First-principles data

Within DFT (r2SCAN), hexagonal Au3Ge [P6_3/mmc] is found to have a ΔE_f of 0.14 eV/atom.
orthorhombic LiSb3O4Cl2 [Amm2] was studied in r2SCAN+D4, where its ΔE_f equals -1.53 eV/atom.
Within OFR2, orthorhombic CaAu5Pb2 [Immm] (remark: doubtful: it includes the strain energy of another functional's geometry) is found to have a ΔE_f of -0.27 eV/atom.
tetragonal CaFeIrGe2 [I-4m2] was studied in DFT-PBEsol, where its ΔE_f equals -0.51 eV/atom.
Within PET-OMat-S (machine-learned potential), orthorhombic TaNi2Pd [Pmmn] is found to have a ΔE_f of -0.35 eV/atom.
Within DFT (r2SCAN), PtCu5In4 [P3m1] (remark: doubtful: it includes the strain energy of another functional's geometry) is found to have a ΔE_f of 0.20 eV/atom.
Within PET-MAD-S 1.6 (machine-learned potential), trigonal NbW2Se4Te2 [P3m1] (remark: doubtful: it includes the strain energy of another functional's geometry) is found to have a ΔE_f of -0.55 eV/atom.
In3AlGa2N3Sb3 [P31m] was studied in DFT (LDA) (remark: doubtful: it includes the strain energy of another functional's geometry), where its ΔE_f equals -0.09 eV/atom.
monoclinic TaMo3Se6Te2 [Cm] was studied in r2SCAN+D3(BJ), where its ΔE_f equals -0.64 eV/atom.
monoclinic Rh3Ni4 [C2/m] was studied in DFT (r2SCAN), where its ΔE_f equals 0.07 eV/atom.
trigonal TiReS4 [P-3m1] was studied in rev-vdW-DF2, where its ΔE_f equals -0.87 eV/atom.
tetragonal Sc5Ag4Al [P4/mmm] was studied in DFT-PBEsol, where its ΔE_f equals -0.33 eV/atom.
Within DFT-PBEsol, V4SiSe8 [F-43m] is found to have a ΔE_f of -0.70 eV/atom.
Within PET-OMat-S (machine-learned potential), Hf5TiC4N2 [C2/m] is found to have a ΔE_f of -1.30 eV/atom.
tetragonal PtPdCuGa [P4mm] was studied in DFT (r2SCAN), where its ΔE_f equals -0.45 eV/atom.
Within vdW-DF-cx, trigonal VSnS2Se2 [P-3m1] (remark: doubtful: it includes the strain energy of another functional's geometry) is found to have a ΔE_f of -0.60 eV/atom.